Compound  Space group  Functional  Result
AuGeTe3  R3m  r2SCAN+D4  mass per unit volume 8.37 g/cc; E_compound − E_competing phases 59 meV atom⁻¹; DOS at E_F 0.46 per eV per atom
Mn3InO6  Ia-3  DFT-r2SCAN  mass per unit volume 5.56 g/cc; E_compound − E_competing phases 34 meV atom⁻¹; E_coh 4.90 eV atom⁻¹
S4 Tm3  C2/m, no. 12  r2SCAN+rVV10  mass per unit volume 6.67 g/cc; E_compound − E_competing phases -2 meV atom⁻¹; DOS at E_F 0.23 per eV per atom
Ca1 O6 Pt3  Cmmm, no. 65  DFT-r2SCAN  mass per unit volume 10.08 g/cc; E_compound − E_competing phases -37 meV atom⁻¹; E_coh 4.86 eV atom⁻¹